{"formula": "single gas-phase pair of neutral Re and Os atoms", "case": "lowest electronic state found, relative to the separate atoms", "xc": "scalar-relativistic LDA", "remark": "not checked against measurements; lacks spin-orbit coupling, which matters here", "interatomic potential energy U(r) at r = 1.8 Å [eV]": -4.360, "interatomic potential energy U(r) at r = 2 Å [eV]": -6.395}
{"formula": "hydroxylated HfO2 (monoclinic) (-111), 2.3 terminal + 2.3 bridging OH/nm^2", "case": "reaction O-H* + O-Zr(NMe2)3* → (O)2Zr(NMe2)2* + HNMe2 (later ligand exchange; following O-H* + Zr(NMe2)4 → O-Zr(NMe2)3* + HNMe2; the grafted Zr is bonded to two O of the surface), 1.31 nm² cell", "xc": "rev-vdW-DF2//r²SCAN+rVV10", "remark": "r2SCAN+rVV10 missed its lab check on barriers; other bonds change too", "reverse reaction barrier relative to the adsorbed product state [eV]": 0.81}
{"formula": "Ge(111), with one H on each top Ge atom", "case": "etch step (*Ge)SiH3 + HF(g) + H2O(g) → *GeH + H2O(g) + SiH3F(g) (HF breaking the last Si-Ge back bond, with H2O as the proton's relay), 1.25 nm² cell", "xc": "RPBE//r²SCAN+rVV10", "remark": "r2SCAN+rVV10 missed its lab check on barriers", "activation energy E_a with respect to the adsorbed reactant state [eV]": 1.13, "transition-state energy minus the sum of the isolated reactant energies [eV]": 0.92, "activation energy of the reverse reaction starting from the adsorbed products [eV]": 1.67}
{"formula": "reaction Ni(tmeda)Cl* + Al(CH3)3Cl* → Ni(tmeda)(CH3)Cl* + Al(CH3)2Cl* on Al-terminated Ni2Al3(10-11)", "case": "tmeda: tetramethylethylenediamine", "xc": "rev-vdW-DF2", "remark": "this method missed its lab check", "E_act vs. separately adsorbed reactants [eV]": 1.12}
{"formula": "amorphous InZnO_x (In/Zn = 1/3)", "case": "O atom (neighbours Zn at 1.81 Å (which has 3 O), Zn at 1.88 Å (4 O), Zn at 2.06 Å (4 O), Zn at 2.07 Å (4 O); 2.76 Å from the defect) at an O vacancy (charge +2; the missing O was bonded to 1 In and 3 Zn; nearest metals Zn at 2.4 Å, In at 2.4 Å, Zn at 2.5 Å, Zn at 2.7 Å and Zn at 2.9 Å), 1 eV broadening, energy scale calibrated to ZnO's measured peak", "xc": "LAK with a full core hole on r²SCAN geometries", "remark": "not checked against measurements; a learned potential made the glass", "O K-edge XAS cross section at the maximum of the sole peak [Mb]": 1.08}
{"formula": "gallium antimonide", "sg": "F-43m", "case": "in biaxial tension in (100), equal strains in the plane, free along its normal", "xc": "r2SCAN", "perpendicular strain ε_⊥ at an in-plane biaxial strain of 0.8% [%]": -0.7, "perpendicular strain ε_⊥ at an in-plane biaxial strain of 2% [%]": -1.7, "perpendicular strain ε_⊥ at an in-plane biaxial strain of 4% [%]": -3.5, "perpendicular strain ε_⊥ at an in-plane biaxial strain of 6% [%]": -5.3, "perpendicular strain ε_⊥ at an in-plane biaxial strain of 8% [%]": -7.3, "perpendicular strain ε_⊥ at an in-plane biaxial strain of 10% [%]": -9.4}
{"formula": "amorphous InZnO_x (In/Zn = 5/1)", "case": "In atom (neighbours O at 2.03, 2.03, 2.16, 2.21 and 2.30 Å; nearest metal In at 3.11 Å; 2.54 Å from the defect) at interstitial H (charge +1; as a hydroxyl; nearest metals In at 2.5 Å, In at 2.6 Å, In at 2.7 Å, In at 2.8 Å and Zn at 2.9 Å)", "xc": "r2SCAN", "remark": "not checked against measurements; a learned potential made the glass; without the cell's charged background, about 0.2 eV higher per unit of positive charge; with the core hole its sign may differ", "initial-state In 1s core-level binding energy shift relative to the In average in the defect-free film [eV]": 0.36, "initial-state In 1s core-level shift (CLS) from the same atom's binding energy in the pristine structure [eV]": 0.34}
{"formula": "F_O defect in a-In-Ga-O (In/Ga = 3/1)", "case": "at an O site originally bonded to Ga at 1.81 Å, Ga at 1.99 Å, In at 2.10 Å", "xc": "HSE06 (relaxed in HSE06)", "remark": "a learned potential made the glass; not checked against measurements; one site in one model", "Fermi level, counted upwards from the conduction band minimum, at which the ion takes two electrons and parts into a neutral O vacancy and a distant ion (charge +1) [eV]": 0.73}
{"formula": "amorphous SiO_x (x = 1.75) in a supercell of composition Si40O70", "case": "reaction Si-Si + HBr → Si-Br + H-Si of one molecule with one Si-Si bond, at one 2.35 Å bond picked as typical, with the attacked Si bonded to 3 O and 1 Si, and the leaving Si to 3 O and 1 Si at angles of 106°, 109° and 117° to the bond", "xc": "PBE0-D3(BJ) on r²SCAN+rVV10 geometries", "remark": "barely checked against measurements; the glass is a bond-switching model; other bonds change too; probably about 0.2 eV too low, to judge by coupled cluster on molecules", "E_TS (vs. free gas + empty glass) [eV]": 1.91, "activation energy E_a from the lowest-energy pre-reaction state at the bond [eV]": 2.08}
{"formula": "hexagonal lanthanum oxide", "case": "Ni_La, charge +1, spin 2, about Cs symmetry, nucleus: O with 1 Ni at 1.87 Å and 3 La at 2.52 to 2.62 Å, 1.87 Å from the atom with the most spin", "xc": "HSE06", "remark": "a lower, rearranged state exists", "a_iso(¹⁷O) [MHz]": -11.9, "¹⁷O anisotropic hfi parameter (A∥ − a)/2 [MHz]": 4.13, "e²qQ/h for ¹⁷O [MHz]": -3.64, "quadrupolar asymmetry parameter η_Q": 0.43, "N↑ − N↓ in the atom's Voronoi cell [electrons]": 0.229, "atomic s spin population ρ_s (PAW sphere) [electrons]": 0.007}
{"formula": "Si0.75Ge0.25(001) channel strained to Si with HfO2/SiO2 as gate dielectric", "case": "Si atom (bonded to 1 H at 1.49 Å, 2 Si at 2.35 Å and 1 Ge at 2.40 Å; bonded to the added H; 1.5 Å into the Si0.75Ge0.25 from the Si0.75Ge0.25/SiO2 interface at the channel's upper face) at a Si vacancy with added H (charge -1; 2.6 Å into the Si0.75Ge0.25 from the Si0.75Ge0.25/SiO2 interface at the channel's upper face) in a stack", "xc": "HSE06", "remark": "one small model of the interface; the alloy is an ordered stand-in", "ground-state intrinsic atomic orbital (IAO) charge on the silicon atom [e]": -0.06}
{"formula": "Re6 cluster on Cu(100)", "case": "lowest heaped or upright form", "xc": "r²SCAN+rVV10", "minimum Re–Re distance within the cluster [Å]": 2.33, "d_min(Cu_surf) [Å]": 2.54, "cluster net charge from Bader analysis [e]": 0.37, "cluster-projected net spin moment, Hirshfeld scheme [μB]": 2.6, "adhesion energy from a single-point free-cluster reference at the supported geometry (positive if bound) [eV]": 12.63}
{"formula": "reaction Al(CH3CH(CH2)CH3)3* → Al(CH3CH(CH2)CH3)2* + CH3CH(CH2)CH3* on Al-terminated RuAl(100) precovered with 1.9 (EtCp) per nm²", "case": "1.61 nm² cell", "xc": "rev-vdW-DF2", "remark": "this method missed its lab check on clean surfaces' barriers; counts from the reactant's rearranged layer; the top may be too high, as its layer is in a higher form than the reactant's; the search may have missed a lower arrangement of the layer; the clean surface was searched harder than the layer; it binds differently on the clean surface", "ΔΔE_TS (covered − clean, each vs. gas phase) [eV]": 0.77}
{"formula": "sapphire (alumina)", "case": "Si_Al–Zn_Al complex, charge +1, spin 1/2, about C1 symmetry, nucleus: Zn with 6 O at 1.92 to 2.24 Å, part of the defect, 2.07 Å from the atom with the most spin", "xc": "r²SCAN on HSE06 geometries", "eQV_zz/h (⁶⁷Zn) [MHz]": -29.7, "N↑ − N↓ in the atom's Voronoi cell [electrons]": 0.146}
{"formula": "amorphous InGaO_x (In/Ga = 2/1)", "case": "Ga atom (neighbours O at 1.87, 1.88, 1.90, 2.02 and 2.03 Å; nearest metal In at 3.27 Å), defect-free, quenched sample 5", "xc": "HSE06 ΔSCF on r²SCAN geometries", "remark": "not checked against measurements; a learned potential made the glass", "Ga 2p BE shift vs. mean Ga BE of the defect-free film [eV]": 0.11}
{"formula": "H-terminated Si(100)-(2×1) (one H per dimer atom)", "case": "band of the symmetric N-C stretch of CH3 bonded to N (2 modes per cell) at the reacting site after the step Si-H* + HfCp(NMe2)3 → Si-Hf(C5H5)(NMe2)2* + HNMe2, 1.2 nm² cell", "xc": "rev-vdW-DF2", "remark": "the product may have lower forms", "harmonic band position averaged over modes with intensities as weights [cm-1]": 932}
{"formula": "ScAl7N8", "sg": "Cm", "case": "Ag_i, an ordered alloy, in the growth that favours it most, with chemical potentials relative to the elements of 0 eV for Ag", "xc": "r²SCAN with HSE06 band edges", "remark": "a lower state may be missing; not checked against measurements", "E_f(q = +2, E_F = E_VBM) [eV]": 2.84, "E_f(q = +1, E_F = E_VBM) [eV]": 3.17, "E_f(q = 0, E_F = E_VBM) [eV]": 7.80, "E_f(q = -3, E_F = E_VBM) [eV]": 23.69, "E_form (E_F at midgap) [eV]": 5.84}
{"formula": "Al(CH3CH(CH2)CH3)3Cl adsorbed on Al/Cu-terminated θ-CuAl2(101)", "xc": "r²SCAN+rVV10//rev-vdW-DF2", "remark": "the same calculation in rev-vdW-DF2 missed its lab check", "formation energy taking Al(s), CH4(g), HCl(g) and H2(g) as the reference states [eV]": 6.13}
{"formula": "zinc blende indium phosphide", "case": "Pd_In, net spin 3 μB at charge 0 and 2 μB at charge -1", "xc": "HISS", "remark": "the spin is unsure; such values missed their lab check", "photon energy of vertical emission on electron capture at charge 0, if radiative [eV]": 0.76, "E_abs for electron photoemission to the conduction band from q = -1 (vertical) [eV]": 1.14, "vertical photoluminescence energy for hole capture at charge -1 [eV]": 0.59, "vertical optical ionization energy, hole to the valence band, initial charge state 0 [eV]": 0.97}
{"formula": "6-atom Pt cluster on β-Si3N4(10-10) with 4.5 NH2 and 4.5 NH per nm²", "case": "lowest form found, unreacted with the surface", "xc": "PBEsol", "remark": "the same calculation in r2SCAN+rVV10 missed its lab check; a lower flat form between the capping groups may have been missed; rests on an intact structure that is metastable against reacting with the surface; the flat form isn't level", "excess energy per atom relative to the bulk metal [eV]": 1.76, "fragmentation energy, N → 4 + 2 atoms, both fragments adsorbed [eV]": 2.97, "fragmentation energy, N → 3 + 3 atoms, both fragments adsorbed [eV]": 1.86}
{"formula": "Mo((CH3)3CN)2(N(CH3)2)2* → Mo(CH3C(CH2)(CH3)N)((CH3)3CN)(N(CH3)2)2* + H* step on Mo(110) with a preadsorbed CO layer of 9.1 nm⁻²", "case": "1.75 nm² cell", "xc": "r²SCAN+rVV10//rev-vdW-DF2", "remark": "the same calculation in rev-vdW-DF2 missed its lab check on clean surfaces' barriers; the barrier may be far too high, as the path may not begin at the reactant's lowest pose", "E_TS − E_IS, with the adsorbed reactant as initial state [eV]": 1.57, "transition-state energy relative to the gas-phase reactant [eV]": 0.12}
{"formula": "rutile GeO2", "sg": "P42/mnm", "case": "Fe on Ge's site, with the pure elements as reservoirs", "xc": "rev-vdW-DF2 with HSE06 band edges", "remark": "not checked against measurements", "E_form (E_F at midgap) [eV]": 1.16, "most stable charge state with the Fermi level at midgap [e]": 0.00}
{"formula": "Ru(0001), with a quarter layer of O in hcp hollows (2×2)", "case": "band of the in-plane vibration of H bonded to three Ru (the higher in wavenumber of 2 such; one mode per cell) at the reacting site after the step Pt(MeCp)Me3 → C9H15Pt* + H* (Pt(MeCp)Me3 dissociates at a C-H bond of the ring's methyl), 1.0 nm² cell", "xc": "rev-vdW-DF2", "remark": "not checked against measurements; the product may have lower forms", "out-of-plane IR intensity per cell [km/mol]": 0.0}
{"formula": "adsorbate-free rutile-type TiO2(110)", "case": "ordered monolayer of the thiol C11H22S (R-SH → RS* + H*, R = undec-10-enyl, H* on a surface anion), 5.23 molecules per nm², 2 per cell", "xc": "BEEF-vdW on rev-vdW-DF2 geometries", "remark": "not checked against measurements; sensitive to the slab's thickness; not every molecule is bonded to the surface; protons moved, so the layer isn't quite the equation's product", "average reaction energy per adsorbate (uncoated surface and gas as reference, negative = favourable) [eV]": -0.92}
{"formula": "amorphous GaZnO_x (Ga/Zn = 2/1)", "case": "O atom (bonded to 1 Ga and 2 Zn; 3.32 Å from the defect) at interstitial H (charge +1; as a hydroxyl; nearest metals Zn at 2.4 Å, Ga at 2.4 Å, Ga at 2.6 Å, Zn at 2.6 Å and Ga at 2.8 Å)", "xc": "r2SCAN", "remark": "such values missed their lab check; a learned potential made the glass; includes a lasting rearrangement of the glass", "C_Q(¹⁷O) [MHz]": 4.78, "η_Q": 0.14}
{"formula": "bare Rh(111)", "case": "Cl atom (bonded to 3 Rh of the surface) of the adsorbed product of the step TaCl5 → TaCl4* + Cl*, coverage 1.01 per nm²", "xc": "r²SCAN ΔSCF on r²SCAN+rVV10 geometries", "remark": "not checked against measurements; the product may have lower forms", "ΔE_B(Cl 2p3/2) + Φ(adsorbate-free surface), relative to the average over 5 Cl bonded to Ta in gaseous TaCl5 [eV]": -2.31, "initial-state part of the Cl 2p3/2 shift (relative to Cl bonded to Ta in gaseous TaCl5, a mean over 5 such atoms, after adding the adsorbate-free surface's work function) [eV]": 0.60, "final-state (screening) part of the Cl 2p3/2 shift (relative to Cl bonded to Ta in gaseous TaCl5, a mean over 5 such atoms, after adding the adsorbate-free surface's work function) [eV]": -2.91}
{"formula": "non-crystalline In–Ga–Zn oxide with [In]:[Ga]:[Zn] = 2:1:3", "case": "Zn atom (bonded to 4 O; 2.48 Å from the defect) at interstitial H (charge -1; as a hydroxyl; nearest metals Zn at 2.5 Å, Zn at 2.6 Å, In at 2.8 Å, Ga at 3.0 Å and In at 3.2 Å)", "xc": "r2SCAN", "remark": "such values missed their lab check; a learned potential made the glass; it may ionize in a larger cell; metals trap two of the electrons, and in HSE06 such forms are almost never as stable as charge +1; includes a lasting rearrangement of the glass", "electric quadrupole interaction constant C_Q(⁶⁷Zn) [MHz]": 23.3, "η_Q": 0.56}
{"formula": "interstitial Ga in amorphous TiSi", "case": "relaxed from the largest voids, mean over sites", "xc": "PBEsol on r²SCAN geometries", "remark": "not checked against measurements; a learned potential made the glass", "E_sol vs. bulk Ga [eV]": 0.53}
{"formula": "bare (001) surface of C54-TiSi2", "case": "surface Ti atom (bonded to 6 Si, and to O of the adsorbate; 0.1 Å below the adsorbate-free surface's top heavy atom) beside reacted Mo(CO)6 (split into C6MoO5 (on Si and Ti) and O (on Si and Ti)), coverage 0.64 per nm²", "xc": "r²SCAN ΔSCF on r²SCAN+rVV10 geometries", "remark": "its lab check passed, but had no case like this; the thin slab distorts; the surface is metastable, as it has a lower form; other products may be lower", "binding energy offset of the titanium 2p3/2 photoemission peak from the substrate's own peak [eV]": 0.42, "initial-state term of ΔE_B(Ti 2p3/2) relative to the substrate line [eV]": 0.80, "final-state contribution to the Ti 2p3/2 core-level shift relative to the substrate peak [eV]": -0.38}
{"formula": "P-4m2 Si3Ge with 1.9×10²⁰ Al atoms/cm³ occupying 0.521% of the Si positions", "case": "ordered alloy, periodic array of neutral dopants, site beside 2 Si and 2 Ge, at the undoped r2SCAN lattice, site symmetry mm2, no spin-orbit coupling", "xc": "r2SCAN", "remark": "the same calculation in HSE06 missed its lab check; another form is close in energy, and other methods may prefer it", "optical effective mass of holes m*_opt [m0]": 0.322, "unscreened free-carrier plasma energy [eV]": 0.898}
{"formula": "O-modified Al(110) (1.1 O nm⁻² added to the bare surface)", "case": "recoil ejection of AlO from the surface, kick along the outward normal to the group AlO as a whole with ligands that it shared with its neighbours, which has 6 Al-Al and 2 O-Al bonds to the surface and whose Al lies 0.43 Å below the highest atom, 0.90 nm² cell at 0 K", "xc": "r2SCAN", "remark": "this method missed its lab check on differences between elements' cohesive energies", "neutral AlO removal energy at frozen geometry [eV]": 5.88}
{"formula": "isolated Ir adatom on an h-BN monolayer", "xc": "transition-state theory on HSE06//r²SCAN+rVV10 with r²SCAN+rVV10's prefactor", "remark": "the same calculation in r2SCAN+rVV10 missed its lab check on barriers; functionals disagree on its spin", "per-path rate constant for hopping in the lowest-barrier direction at 25 °C [s⁻¹]": 1.2e+11}